Calculated properties

1. Σ5 (001) twist grain boundary in C11b WSi2: r²SCAN (remark: not checked against measurements; a lower structure may exist; the cut leaves faces that lie above the crystal's plain ones) work of separation, W_sep 3.30 J/m²
2. bcc W(110)/F/bcc W(110) junction with 12.3 F atoms per nm², listed from the bottom up, close-packed rows parallel: RPBE (remark: the same calculation in r2SCAN missed its lab check; an idealized interface; the parted faces rebuild) work of separation W_sep at the weakest plane 0.65 J/m²
3. Σ27 (115)[1-10] symmetric tilt grain boundary in rock-salt TiN: r²SCAN (remark: not checked against measurements) work of separation, W_sep 1.87 J/m²
4. coincidence interface of Si-terminated CoSi2(111) with N-terminated wurtzite AlN(000-1), matched at 9:13 surface cells, rotated by 13.9°, AlN strained by 0.7% and 0.7%: r²SCAN+rVV10 (remark: the same calculation in r2SCAN missed its lab check; an idealized interface) work of separation with each face keeping its interfacial atoms 3.73 J/m²
5. (213) twin boundary in MnP-type NiSi: r²SCAN (remark: not checked against measurements) work of separation, W_sep 3.03 J/m²
6. Σ9 (221)[1-10] symmetric tilt grain boundary in bcc Ta: r²SCAN (remark: not checked against measurements; the work of separation may be too high; may not be converged; may depend on the cell's size) work of separation, W_sep 4.42 J/m²
7. Σ33 (441)[1-10] STGB in FCC Ag: RPBE (remark: not checked against measurements; a lower structure may exist; may depend on the cell's size) work of separation, W_sep 0.96 J/m²
8. Ru(0001)/S/Ru(0001) sandwich (hcp Ru, 7 S atoms per nm²), listed from the bottom up, close-packed rows parallel: r²SCAN (remark: this method missed its lab check; an idealized interface; the parted faces rebuild; a lower structure may exist) work of separation W_sep at the weakest plane 2.93 J/m²
9. Σ55 (756)[11-2] symmetric tilt grain boundary in bcc Nb: PBEsol (remark: not checked against measurements; the work of separation may be too high) work of separation, W_sep 4.00 J/m²
10. the Σ25 (430)[001] symmetric tilt grain boundary in CsCl-type RuAl: PBEsol (remark: not checked against measurements; may depend on the cell's size) work of separation, W_sep 3.92 J/m²
11. (115)[1-10] symmetric tilt boundary of C11b-MoSi2: RPBE (remark: not checked against measurements) work of separation, W_sep 2.80 J/m²
12. hcp Ru(0001) / 3.1 O atoms per nm² / CsCl-type RuAl(110) junction, listed from the bottom up, matched at 15:8 surface cells, strained by up to 2%, close-packed rows parallel: r²SCAN (remark: this method missed its lab check; an idealized interface; the parted faces rebuild; it has moments that may be an artifact) work of separation W_sep at the weakest plane 3.49 J/m²
13. the Σ19 (532)[-111] symmetric tilt grain boundary in bcc Mo: PBEsol (remark: not checked against measurements) work of separation, W_sep 4.95 J/m²
14. Σ5 (210)[001] symmetric tilt grain boundary in fluorite CoSi2: r²SCAN (remark: not checked against measurements; may include another fault beside the boundary; a lower structure may exist) work of separation, W_sep 3.23 J/m²
15. asymmetric Σ9 (111)/(-1-15) grain boundary with tilt axis [1-10] in face-centered cubic rhodium: r²SCAN (remark: not checked against measurements) work of separation, W_sep 3.75 J/m²
16. Σ7 (41-50)[0001] symmetric tilt grain boundary in hcp Zr: RPBE (remark: not checked against measurements; a lower structure may exist; the work of separation may be too high; may not be converged; the cut leaves faces that lie above the crystal's plain ones; may depend on the cell's size; the boundary is a wide layer) work of separation, W_sep 2.92 J/m²
17. Σ41 (443)[1-10] symmetric tilt grain boundary in CsCl-type RhAl: PBEsol (remark: not checked against measurements; a lower structure may exist) work of separation, W_sep 3.34 J/m²
18. the (0001) twin boundary in WC-type MoP: PBEsol (remark: not checked against measurements) work of separation, W_sep 6.10 J/m²
19. the Σ9 (111)/(-1-15)[1-10] asymmetric tilt grain boundary in CsCl-type NiAl: r²SCAN (remark: not checked against measurements) work of separation, W_sep 3.71 J/m²
20. the Σ13 (510)[001] symmetric tilt grain boundary in fcc Al: r²SCAN (remark: not checked against measurements; the work of separation may be too high) work of separation, W_sep 1.64 J/m²
21. Σ11(441)/(-2-25)[1-10] asymmetric tilt GB in fcc Ir: PBEsol (remark: not checked against measurements) work of separation, W_sep 4.95 J/m²
22. (114)[1-10] symmetric tilt grain boundary in θ-CuAl2: r²SCAN (remark: not checked against measurements) work of separation, W_sep 2.29 J/m²
23. Σ75 (7-51)[11-2] symmetric tilt grain boundary in rock-salt MgO: HSE06 (remark: not checked against measurements) work of separation, W_sep 1.71 J/m²
24. the Σ35 (513)[11-2] symmetric tilt grain boundary in fcc Cu: r²SCAN (remark: not checked against measurements) work of separation, W_sep 3.01 J/m²